Calculated properties

formula & space group & system & theory & result \\
\hline
WAu5Zn2 & Fmmm & - & GGA-PBEsol & DOS near EF (about ±0.4 eV) 0.462 states/eV per atom \\
Ca3AuIn3Ge2 & P31m, trigonal & point defect Au_In^{0}, 27-atom cell & MS1 & DOS near EF (about ±0.4 eV) 0.257 states/eV per atom \\
Y6AsSb5 & C2/m & - & mTASK & DOS near EF (about ±0.4 eV) 0.057 states/eV per atom \\
RbAgS3 & C2/c, monoclinic & - & r²SCAN & electron effective mass 0.50 m_e \\